Computed values

We ran PBE on Mg2SnSiN4 (space group C2) (biaxially strained by +3.6% in the (001) plane) and found that its directionally averaged hole effective mass (harmonic mean) is 5.169 m_e, its E_strain is 24.95 meV per atom and its mean in-plane stress σ_∥ (positive = tensile) is 8.683 GPa.

When Mo3WTe8 (space group Imm2) is calculated with rev-vdW-DF2 (remark: doubtful), the directionally averaged hole effective mass (harmonic mean) is 1.525 m_e.

When TlGeI3 (space group R3m) (-0.8% uniaxial strain along [0001]) is calculated with GLLB-SC, the directionally averaged hole effective mass (harmonic mean) is 0.203 m_e.

We ran PBE+U on V2MnCoBi2 (space group R3m) and found that its directionally averaged hole effective mass (harmonic mean) is 1.023 m_e.

When cubic perovskite CsPbF3 is calculated with RPBE+D3 (remark: doubtful), the directionally averaged hole effective mass (harmonic mean) is 0.340 m_e.

When Sr2GaTaO6 (space group I4/m) (biaxially strained by -0.5% in the (001) plane) is calculated with mBJ (remark: doubtful), the directionally averaged hole effective mass (harmonic mean) is 1.708 m_e.

We ran PBE on CdHgSTe (space group P2) (+1.5% biaxial strain in the (100) plane) and found that its directionally averaged hole effective mass (harmonic mean) is 0.563 m_e, its E_strain is 2.098 meV per atom and its mean in-plane stress σ_∥ (positive = tensile) is 0.866 GPa.

When Ga3AlO6 (space group R3) (biaxially strained by -0.8% in the (0001) plane) is calculated with r²SCAN+D4, the directionally averaged hole effective mass (harmonic mean) is 1.409 m_e, the E_strain is 1.881 meV per atom and the mean in-plane stress σ_∥ (positive = tensile) is -4.229 GPa.

We ran WC on NaTlO (space group P63mc) (biaxially strained by -0.5% in the (0001) plane) and found that its directionally averaged hole effective mass (harmonic mean) is 1.523 m_e.

We ran PBE on SnGeSeTe (space group R3m) (-0.5% biaxial strain in the (11-20) plane) and found that its directionally averaged hole effective mass (harmonic mean) is 0.155 m_e, its E_strain is 0.381 meV per atom and its mean in-plane stress σ_∥ (positive = tensile) is -0.354 GPa.

We ran PBE on CsLu2CAs (space group P4mm) and found that its directionally averaged hole effective mass (harmonic mean) is 0.659 m_e.

When In2GaP3 (space group I-4m2) is calculated with TASK, the directionally averaged hole effective mass (harmonic mean) is 0.233 m_e.